Computed values

compound & symmetry & case & functional & remark & result \\
\hline
LaLuH2O2S2 & Pm & - & MACE-MPA-0 (machine-learned potential) & without LO-TO splitting & top zone-centre optical mode 3481 cm-1 \\
Co2Rh4Ni5 & P-1 & - & MACE-MPA-0 (machine-learned potential) & - & V/N 12.4 Å3/atom \\
TiPtIn & P-62m & - & PBEsol+DMFT & - & long-time d-shell moment in the paramagnet (maximum over sites) 0.345 μ_B; maximum short-time (τ = 0) d-shell moment 1.636 μ_B; mass enhancement m*/m 1.384 \\
TiNiGe & P-62m & at 20 GPa & DFT (r2SCAN) & - & mean density of states in a window of roughly ±0.2 eV centred on EF 0.553 states/eV per atom \\
SnZn2SeS2 & C2/m & - & hybrid DFT (HSE06) & - & calculated energy band gap 0.87 eV \\
1T-zirconium ditelluride & - & -1% [11-20] uniaxial strain & DFT-PBEsol & - & mean density of states in a window of roughly ±0.2 eV centred on EF 0.332 states/eV per atom; average Fermi velocity 4.535 10⁵ m/s \\
La3TiAl2O9 & P-3m1 & (11-20) in-plane biaxial strain of -1.5% & DFT (r2SCAN) & - & V/N 11.1 Å3/atom \\
Mo2ReSnS8 & Amm2 & - & HSE06+D3(BJ) & - & mean density of states in a window of roughly ±0.4 eV centred on EF 0.203 states/eV per atom \\